compound; space group; theory; shear modulus [GPa]; Young's modulus [GPa]
NbCa3O6; R-3; DFT-r2SCAN; 38; 103
AlGa4Mn3Y4; R3m; DFT-r2SCAN; 52; 127
pyrite-type SiN2; -; DFT-r2SCAN; 372; 828
Cu6PdCo; Fm-3m; DFT-r2SCAN; 58; 155